DFT results

Q: What does r2SCAN give for LaZr4Zn5 in P4/mmm, No. 123?
A: The electric field gradient V_zz at La is -18.9 ×10²¹ V/m², the La-site field-gradient asymmetry parameter is 0.00, the La quadrupolar coupling constant C_Q (absolute value) is 94.3 MHz and the highest nuclear quadrupole resonance frequency of lanthanum is 20.2 MHz.

Task: estimate the r²SCAN+rVV10 result for CsRbCdI4 in P2_1/m, No. 11.
Answer: electric field gradient V_zz at Cs -2.66 ×10²¹ V/m², Cs-site field-gradient asymmetry parameter 0.76, Cs quadrupolar coupling constant C_Q (absolute value) 0.220 MHz, highest nuclear quadrupole resonance frequency of cesium 0.044 MHz, electric field gradient V_zz at Rb -2.20 ×10²¹ V/m² and Rb-site field-gradient asymmetry parameter 0.32

Task: estimate the r2SCAN result for CrFeRh4Ga2 in P4/mmm, No. 123.
Answer: electric field gradient V_zz at Cr -0.08 ×10²¹ V/m², Cr-site field-gradient asymmetry parameter 0.00, Cr quadrupolar coupling constant C_Q (absolute value) 0.280 MHz, highest nuclear quadrupole resonance frequency of chromium 0.140 MHz, electric field gradient V_zz at Fe 0.61 ×10²¹ V/m² and Fe-site field-gradient asymmetry parameter 0.00

Q: What does r2SCAN give for Mg14ZnSn in Amm2, No. 38?
A: The electric field gradient V_zz at Zn is 1.84 ×10²¹ V/m², the Zn-site field-gradient asymmetry parameter is 0.17, the Zn quadrupolar coupling constant C_Q (absolute value) is 5.44 MHz, the highest nuclear quadrupole resonance frequency of zinc is 1.62 MHz, the electric field gradient V_zz at Sn is 5.85 ×10²¹ V/m² and the Sn-site field-gradient asymmetry parameter is 0.33.

Q: What does r²SCAN+rVV10 give for C5H4ClNO in Fdd2?
A: The electric field gradient V_zz at O is 14.7 ×10²¹ V/m², the O-site field-gradient asymmetry parameter is 0.46, the O quadrupolar coupling constant C_Q (absolute value) is 9.09 MHz, the highest nuclear quadrupole resonance frequency of oxygen is 2.63 MHz, the electric field gradient V_zz at N is -7.98 ×10²¹ V/m² and the N-site field-gradient asymmetry parameter is 0.08.

Q: What does r²SCAN+rVV10 give for LaPI in C2/m?
A: The electric field gradient V_zz at I is 3.00 ×10²¹ V/m², the I-site field-gradient asymmetry parameter is 0.74, the I quadrupolar coupling constant C_Q (absolute value) is 49.9 MHz and the highest nuclear quadrupole resonance frequency of iodine is 13.8 MHz.

Q: What does r2SCAN give for LuAc2SbO7 in Imma, No. 74?
A: The electric field gradient V_zz at Lu is -17.9 ×10²¹ V/m², the Lu-site field-gradient asymmetry parameter is 0.82, the Lu quadrupolar coupling constant C_Q (absolute value) is 1507 MHz, the highest nuclear quadrupole resonance frequency of lutetium is 300 MHz, the electric field gradient V_zz at Sb is 12.6 ×10²¹ V/m² and the Sb-site field-gradient asymmetry parameter is 0.21.

Q: What does r²SCAN+rVV10 give for Bi4GeS7 in Cm?
A: The electric field gradient V_zz at Ge is -3.94 ×10²¹ V/m², the Ge-site field-gradient asymmetry parameter is 0.11, the Ge quadrupolar coupling constant C_Q (absolute value) is 18.7 MHz and the highest nuclear quadrupole resonance frequency of germanium is 3.11 MHz.

Task: estimate the r2SCAN result for vanadium aluminum carbide in R-3m, No. 166.
Answer: electric field gradient V_zz at V 0.02 ×10²¹ V/m², electric field gradient V_zz at Al -3.85 ×10²¹ V/m², Al-site field-gradient asymmetry parameter 0.00, Al quadrupolar coupling constant C_Q (absolute value) 13.6 MHz, highest nuclear quadrupole resonance frequency of aluminum 4.09 MHz and electric field gradient V_zz at C 0.25 ×10²¹ V/m²

Task: estimate the r2SCAN result for NbCoRh2 in P4/mmm.
Answer: electric field gradient V_zz at Nb 0.71 ×10²¹ V/m², Nb-site field-gradient asymmetry parameter 0.97, Nb quadrupolar coupling constant C_Q (absolute value) 5.48 MHz, highest nuclear quadrupole resonance frequency of niobium 0.841 MHz, electric field gradient V_zz at Co -4.04 ×10²¹ V/m² and Co-site field-gradient asymmetry parameter 0.12

Task: estimate the r2SCAN result for CaPtInGa in Cmc2_1, No. 36.
Answer: electric field gradient V_zz at Ca 3.14 ×10²¹ V/m², Ca-site field-gradient asymmetry parameter 0.86, Ca quadrupolar coupling constant C_Q (absolute value) 3.10 MHz, highest nuclear quadrupole resonance frequency of calcium 0.611 MHz, electric field gradient V_zz at In 7.46 ×10²¹ V/m² and In-site field-gradient asymmetry parameter 0.20

Q: What does r2SCAN give for CaBe13 in Fm-3c, No. 226?
A: The electric field gradient V_zz at Ca is 0.00 ×10²¹ V/m².